{"formula": "HfPtSe6Sn", "sg": "R3", "case": "at 4.5 GPa", "xc": "HSE06+D3(BJ)", "remark": "without LO-TO splitting", "highest-frequency Γ mode without LO–TO splitting [cm⁻¹]": 249}
{"formula": "LiZr5", "sg": "P4/mmm", "xc": "MACE-MPA-0 (machine-learned potential)", "remark": "without LO-TO splitting", "highest-frequency Γ mode without LO–TO splitting [cm⁻¹]": 292}
{"formula": "Cs3K2AgSb2", "sg": "R-3m", "case": "-4.5% biaxial strain in the (0001) plane", "xc": "GGA-PBEsol", "remark": "without LO-TO splitting", "highest-frequency Γ mode without LO–TO splitting [cm⁻¹]": 178}
{"formula": "TaNbCN", "sg": "Pmn21", "xc": "GGA-PBEsol", "remark": "without LO-TO splitting", "highest-frequency Γ mode without LO–TO splitting [cm⁻¹]": 736}